crystal; case; functional; remark; result
amorphous InGaZnO4 of low density (5.53 g/cm³); "O atom (bonded to 1 Ga and 2 Zn; 2.67 Å from the defect) at interstitial H (charge -1; as a hydroxyl; nearest metals Ga at 2.2 Å, Zn at 2.4 Å, In at 2.7 Å, Ga at 2.8 Å and Zn at 2.9 Å)"; r2SCAN meta-GGA; "such values missed their lab check; a learned potential made the glass; metals trap two of the electrons, and in HSE06 such forms are almost never as stable as charge +1; includes a lasting rearrangement of the glass"; "oxygen-17 quadrupolar coupling C_Q 4.37 MHz; EFG asymmetry parameter η 0.31"
OH-terminated m-HfO2(-111) (terminal OH: 2.3 nm⁻², bridging OH: 2.3 nm⁻²); "surface O atom (bonded to O and 3 Hf; 1.3 Å below the adsorbate-free surface's top heavy atom) beside reacted XeF2 (split into Xe (on Hf) and 2 × F (on Hf)), coverage 0.76 per nm²"; HSE06 ΔSCF on r²SCAN+rVV10 geometries; "its lab check passed, but had no case like this; other products may be lower; less sure, as electrons probably drifted into a level that the hole pulls down"; "O 1s binding energy (referenced to the vacuum level of the adsorbate-free surface, calibrated to one measured line) 538.33 eV; O 1s CLS relative to the substrate component 3.14 eV"
a-Si3N4; reaction Si-N + H2S → Si-SH + H-N of one molecule with one Si-N bond, at one 1.81 Å bond picked as typical, with the attacked Si bonded to 4 N, and the leaving N to 3 Si at angles of 114° and 125° to the bond; r²SCAN on r²SCAN+rVV10 geometries; "not checked against measurements; a learned potential made the glass; other bonds change too"; energy of the molecular precursor state relative to the gas-phase molecule plus the empty glass 4.32 eV
amorphous 10:1:1 indium-gallium-zinc oxide; O atom (neighbours In at 2.13 Å (which has 5 O), In at 2.15 Å (6 O), In at 2.19 Å (5 O), Zn at 2.24 Å (4 O)), defect-free, quenched sample 2, 1 eV broadening, energy scale calibrated to ZnO's measured peak; LAK with a full core hole on r²SCAN geometries; "not checked against measurements; a learned potential made the glass"; "O K-edge absorption cross section at the 1st of 3 peaks 1.10 Mb; O K-edge XANES peak height (absolute cross section, 2nd of 3 peaks) 0.71 Mb; σ_peak (O K-edge XAS, peak 3 of 3) 0.34 Mb"